Calculated properties

When Cl1 F4 K2 Tl1 (P4/mmm) is calculated with DFT (r2SCAN), the ΔH_f is -2.35 eV/atom.

When Cl4 Li2 Mg1 (Pna21) is calculated with DFT (r2SCAN), the ΔH_f is -2.06 eV/atom.

We ran DFT (r2SCAN) on TeO2 (tellurium(IV) oxide) (P-421m) and found that its ΔH_f is -1.05 eV/atom. Measurements on TeO2 (P41212) find a formation enthalpy of -325.5 kJ/mol (298 K).

When Cs4Ag3AuI8 (P1) is calculated with r2SCAN+rVV10, the ΔH_f is -0.99 eV/atom.

We ran DFT (r2SCAN) on KLaTi2O6 (Amm2) and found that its ΔH_f is -3.35 eV/atom.

We ran DFT (r2SCAN) on pyrochlore holmium dititanate and found that its ΔH_f is -3.67 eV/atom.

We ran rev-vdW-DF2 on AuCN (aurous cyanide) (P6mm) and found that its ΔH_f is 0.38 eV/atom.

When Ge1 In2 Sr3 (Cmcm) is calculated with r2SCAN+rVV10, the ΔH_f is -0.62 eV/atom.

When ilmenite-type sodium manganese trichloride is calculated with r2SCAN+U+rVV10, the ΔH_f is -1.81 eV/atom. In experiments on it, the formation enthalpy is -214.5 kcal/mol (298 K, solution calorimetry).

We ran r2SCAN+rVV10 on Mg3 Te1 Zn1 (R3m) and found that its ΔH_f is -0.20 eV/atom.

We ran DFT (r2SCAN) on H3 Rh1 Th1 (Pm-3m) and found that its ΔH_f is -0.46 eV/atom.

We ran r2SCAN+rVV10 on MgIn2Se4 (magnesium indium selenide) (P-1) and found that its ΔH_f is -0.92 eV/atom.

When CdSb-type zinc monoarsenide is calculated with r2SCANh, the ΔH_f is -0.22 eV/atom.

We ran optB86b-vdW on SnNbS2 (P63/mmc) and found that its ΔH_f is -0.97 eV/atom.

We ran r2SCAN+rVV10 on Au4 Ca1 Zn2 (I4/mmm) and found that its ΔH_f is -0.48 eV/atom.

We ran r2SCAN+rVV10 on Al1 Li1 Sb1 (P-3m1) and found that its ΔH_f is -0.35 eV/atom.

When SrCaTi2O6 (Cmcm) is calculated with r2SCAN+rVV10, the ΔH_f is -3.50 eV/atom.

We ran r2SCAN+rVV10 on Cs2PtF4 (P4/mmm) and found that its ΔH_f is -2.34 eV/atom.

We ran r2SCAN+rVV10 on Heusler Pd2ZrAl (Fm-3m) and found that its ΔH_f is -0.82 eV/atom.

When Au1 Cu1 Te3 Th1 (Cmcm) is calculated with r2SCAN+rVV10, the ΔH_f is -0.61 eV/atom.

We ran r2SCAN+D4 on Br4 Hf1 Ti1 (Pmmn) and found that its ΔH_f is -1.31 eV/atom.

We ran DFT (r2SCAN) on Ir1 P1 Th1 (P63/mmc) and found that its ΔH_f is -1.38 eV/atom.

When Ag1 Cl4 I1 (Ibam) is calculated with r2SCAN+D4, the ΔH_f is -0.44 eV/atom.

We ran DFT (r2SCAN) on Co1 Mn1 N2 (R-3m) and found that its ΔH_f is -0.15 eV/atom.